Simulation summary

compound, symmetry, case, method, remark, result
LaSb₂Se, "Cmcm, orthorhombic", -, rev-vdW-DF2, -, calculated band gap 0.00 eV
YHfTaO₆, "P2₁2₁2₁, orthorhombic", -, HSE06, -, static dielectric constant 24.0
BaNiO₂, "Cmcm, orthorhombic", -, r2SCAN+U+rVV10, -, bulk modulus K 90 GPa
LuPtSn, "F-43m, cubic", -, r²SCAN, -, bulk modulus K 111 GPa
BaMn₃(P₂O₇)₂, "P2₁/c, monoclinic", -, r2SCAN+U, -, modulus of elasticity in shear 42 GPa; elastic modulus (E) 107 GPa
KNbO₂, "R-3m, rhombohedral", -, r²SCAN, -, E_form -2.09 eV per atom
In₈W₇Se₁₅S₇, "R3, rhombohedral", -, HSE06, -, calculated minimum direct energy gap 0.98 eV; calculated energy gap including spin-orbit interaction 0.84 eV
SmTiO₂N, "Pmc2₁, orthorhombic", start: r²SCAN, G₀W₀@r2SCAN, 4f levels left out, minimum direct band gap Eg (G0W0 on r2SCAN) 3.12 eV; energy of the minimum direct gap above Eg in r²SCAN-based G₀W₀ 0.22 eV
CsSc4Zr3N8, R-3m, -, r²SCAN, -, ρ_calc 5.57 g cm⁻³; E_compound − E_competing phases 27 meV per atom; E_coh 6.38 eV per atom; DOS at the Fermi level 0.08 per eV per atom
ZrTaCo₄(331) slab, "F-43m, cubic", -, r²SCAN, -, E_surf 2.57 J m⁻²
D022 HfGa₃(101) slab, -, -, r²SCAN, -, E_surf 1.32 J m⁻²
Na₂W₄O₁₃(100) slab, "P-1, triclinic", -, r²SCAN, -, ionization energy 6.55 eV